Simulation summary

RPBE run on Ba3V2O8 (R-3m, #166) (remark: the highest polar mode's) finished: TO phonon wavenumber at the Brillouin zone centre = 827 cm-1
AM05 run on cubic SrF2 finished: TO phonon wavenumber at the Brillouin zone centre = 201 cm-1 [measured: zone-centre TO phonon = 217 cm⁻¹ (fluorite)]
PBE run on TbMnO3 (Pnma) (remark: the highest polar mode's) finished: TO phonon wavenumber at the Brillouin zone centre = 551 cm-1
r2SCAN0 run on zinc-blende CuCl (F-43m, #216) finished: TO phonon wavenumber at the Brillouin zone centre = 160 cm-1 [measured: zone-centre TO phonon = 161 cm⁻¹ (zincblende)]
PBEsol run on galena (PbS) finished: TO phonon wavenumber at the Brillouin zone centre = 72.3 cm-1 [measured: zone-centre TO phonon = 65 cm⁻¹ (cubic)]
BEEF-vdW run on zinc-blende BP (F-43m, #216) finished: TO phonon wavenumber at the Brillouin zone centre = 803 cm-1 [measured: zone-centre TO phonon = 799 cm⁻¹ (zincblende, 298 K, Raman scattering)]
HSE06 run on Ge finished: TO phonon wavenumber at the Brillouin zone centre = 303 cm-1, LO phonon frequency at Γ = 303 cm-1 [measured: zone-centre TO phonon = 300 cm⁻¹ (diamond, degenerate with LO), zone-centre LO phonon = 300 cm⁻¹ (diamond, degenerate with TO)]
r2SCAN run on wolframite-type MgWO4 (remark: the highest polar mode's) finished: TO phonon wavenumber at the Brillouin zone centre = 874 cm-1
r2SCANh run on chalcopyrite ZnSnP2 (I-42d) (remark: the highest polar mode's) finished: TO phonon wavenumber at the Brillouin zone centre = 363 cm-1
LAK run on zinc-blende GaP (F-43m) finished: TO phonon wavenumber at the Brillouin zone centre = 351 cm-1 [measured: zone-centre TO phonon = 366 cm⁻¹ (table mostly at 300 K)]
SCAN run on CsCl-type TlI (Pm-3m) finished: TO phonon wavenumber at the Brillouin zone centre = 21.7 cm-1 [measured: zone-centre TO phonon = 52 cm⁻¹ (CsCl type)]
HSE06 run on NaCl-type SrS finished: TO phonon wavenumber at the Brillouin zone centre = 181 cm-1 [measured: zone-centre TO phonon = 185 cm⁻¹]
rev-vdW-DF2 run on B1 PbSe finished: TO phonon wavenumber at the Brillouin zone centre = 48.0 cm-1 [measured: zone-centre TO phonon = 44 cm⁻¹ (300 K)]
r2SCAN0 run on rock-salt CaS (Fm-3m) finished: TO phonon wavenumber at the Brillouin zone centre = 232 cm-1 [measured: zone-centre TO phonon = 229 cm⁻¹]
rVV10 run on gray tin (Sn) finished: TO phonon wavenumber at the Brillouin zone centre = 170 cm-1, LO phonon frequency at Γ = 170 cm-1 [measured: zone-centre TO phonon = 200 cm⁻¹ (diamond, k = 0), zone-centre LO phonon = 6 THz (α, 90 K, inelastic neutron scattering)]
r2SCAN+rVV10 run on zircon-type LuVO4 (I41/amd) (remark: the highest polar mode's) finished: TO phonon wavenumber at the Brillouin zone centre = 835 cm-1
PBE0 run on MgAl2O4 spinel (Fd-3m, #227) (remark: the highest polar mode's) finished: TO phonon wavenumber at the Brillouin zone centre = 677 cm-1
PBE run on Cu3N (Pm-3m, #221) (remark: the highest polar mode's) finished: TO phonon wavenumber at the Brillouin zone centre = 626 cm-1
PBE0 run on Li2GeO3 (Cmc21, #36) (remark: the highest polar mode's) finished: TO phonon wavenumber at the Brillouin zone centre = 821 cm-1
r2SCAN-L run on B2 CsBr finished: TO phonon wavenumber at the Brillouin zone centre = 70.2 cm-1 [measured: zone-centre TO phonon = 73 cm⁻¹ (CsCl type, infrared reflectivity oscillator fit)]
HSE06+D3 run on 2H-WSe2 (P63/mmc, #194) (remark: the highest polar mode's) finished: TO phonon wavenumber at the Brillouin zone centre = 325 cm-1
revPBE run on rock-salt KBr (Fm-3m) finished: TO phonon wavenumber at the Brillouin zone centre = 84.0 cm-1 [measured: zone-centre TO phonon = 116 cm⁻¹ (single crystal)]
PET-MAD, harmonic, on a structure that the potential relaxed and DFT didn't run on AlSb finished: TO phonon wavenumber at the Brillouin zone centre = 305 cm-1 [measured: zone-centre TO phonon = 39.5 meV (single crystal, 300 K, p-type, infrared reflectivity)]
r2SCAN+D3 run on corundum-type Mg4Ta2O9 (remark: the highest polar mode's) finished: TO phonon wavenumber at the Brillouin zone centre = 772 cm-1
revPBE run on orthorhombic YFeO3 (remark: the highest polar mode's) finished: TO phonon wavenumber at the Brillouin zone centre = 502 cm-1
HSEsol run on zinc-blende HgSe finished: TO phonon wavenumber at the Brillouin zone centre = 128 cm-1 [measured: zone-centre TO phonon = 121 cm⁻¹ (cubic)]
optB86b-vdW run on cubic BAs (F-43m, #216) finished: TO phonon wavenumber at the Brillouin zone centre = 681 cm-1 [measured: zone-centre TO phonon = 695 cm⁻¹ (zinc blende, Raman scattering)]
PBEsol run on zinc-blende AlP (F-43m, #216) finished: TO phonon wavenumber at the Brillouin zone centre = 434 cm-1 [measured: zone-centre TO phonon = 13.2 THz, or 440.3 cm⁻¹]